Calculated properties

We ran ωB97M-V/SMD//B3LYP-D4 on the aqueous cleavage of the Si-O bond of Si(OH)3-OH by OH⁻ (no further explicit waters, etchant at 1 mol/L, associative path) (remark: this method missed its lab check; with so few waters the separated reactants lie too high, so the etchant seems too reactive) and found that its electronic energy ΔE of the prereaction complex referenced to the free reactants is -85.9 kJ mol⁻¹, its ΔE‡_el (separated reactants → TS1, Si-O bond formation) is -38.3 kJ mol⁻¹, its ΔEel(separated reactants → intermediate adduct) is -85.0 kJ mol⁻¹, its relative electronic energy of TS2 (Si-O scission, separated reactants as zero) is -38.3 kJ mol⁻¹ and its ΔE_elec of the product complex vs. separated reactants is -86.1 kJ mol⁻¹. We ran ωB97M-V/SMD//B3LYP-D4 on the aqueous HF etching step breaking the Si-O bond of Si(C2H5)(CH3)2-OSiH3 (silylated oxide or low-k film cluster model) (3 additional explicit water molecules, 1 M etchant, direct pathway without adduct formation) (remark: this method missed its lab check) and found that its electronic energy ΔE of the prereaction complex referenced to the free reactants is -26.8 kJ mol⁻¹, its ΔE_elec of the TS relative to the reactant asymptote, Si-F forms, Si-O breaks, 4 H transfers is 45.2 kJ mol⁻¹ and its ΔE_elec of the product complex vs. separated reactants is -37.1 kJ mol⁻¹. We ran ωB97M-V/SMD//B3LYP-D4 on the oxidation of the Si-Si bond in the silicon cluster model SiH2(OH)-SiH3 by H2SO5 in aqueous solution (stepwise oxidation mechanism, with 3 additional explicit waters, etchant as a preformed complex at 1 M) (remark: this method missed its lab check) and found that its electronic energy ΔE of the prereaction complex referenced to the free reactants is -36.3 kJ mol⁻¹, its TS1 electronic energy relative to infinitely separated reactants (Si-O bond forming, H transferring) is 21.7 kJ mol⁻¹, its ΔEel(separated reactants → intermediate adduct) is -6.6 kJ mol⁻¹, its electronic energy of the second transition state relative to the separated reactants (Si-O forms, Si-Si breaks, O-O breaks and 2 H transfers) is 36.7 kJ/mol and its ΔE_elec of the product complex vs. separated reactants is -584.4 kJ mol⁻¹. When the SiH2(SiH3)-H + H2O2 + HCl reaction in water oxidizing the Si-H bond (silicon cluster model) (3 extra explicit H2O, preassociated etchant at 1 mol/L, concerted oxidation) is calculated with ωB97M-V/SMD//B3LYP-D4 (remark: this method missed its lab check), the electronic energy ΔE of the prereaction complex referenced to the free reactants is -17.9 kJ mol⁻¹ and the ΔE_elec of the product complex vs. separated reactants is -458.3 kJ mol⁻¹. We ran ωB97M-V/SMD//B3LYP-D4 on the aqueous cleavage of the Ta-O bond of TaO(OH)2-OTaO(OH)2 (a cluster model of Ta2O5) by F⁻ (1 further explicit water, etchant at 1 mol/L, a path on which the metal first binds the new group) (remark: this method missed its lab check; includes the metal's uptake of water; the metal may hold too few waters; with so few waters the separated reactants lie too high, so the etchant seems too reactive; forms with a further bridge, which can be much lower, were left out) and found that its electronic energy ΔE of the prereaction complex referenced to the free reactants is -95.6 kJ mol⁻¹, its ΔE‡_el (separated reactants → TS1, Ta-F bond formation) is -94.0 kJ mol⁻¹, its electronic energy of the uncleaved intermediate with a new non-water group attached to the metal, relative to the sum of the isolated reactant energies is -161.7 kJ mol⁻¹, its relative electronic energy of TS2 (Ta-O scission, separated reactants as zero) is -113.0 kJ mol⁻¹ and its ΔE_elec of the product complex vs. separated reactants is -119.6 kJ mol⁻¹.